First-principles data

BeP2 (space group P41212), (111) surface, ending in BeP2 over 3 P by DFT-r2SCAN => outer atoms move out from slab middle (Be) -0.74 Å
Cd5OS4 (space group I-4m2), Li on Cd's site, site 4e at 0 0 0.22, in the growth that favours it most by r²SCAN with HSE06 band edges (remark: further charges may be stable) => formation energy with Fermi level in mid gap 1.55 eV
BaTa2O3(PO4)2 (space group R-3m), (11-20) surface, ending in half a plane of O over BaTa2O5P2, from the bulk band edges by DFT-r2SCAN => ionization energy 6.82 eV
Sr2Cu2S3 (space group C2/m, no. 12), (001) slab, top layer S, then Cu, from the bulk band edges by DFT-r2SCAN => ionization energy 4.11 eV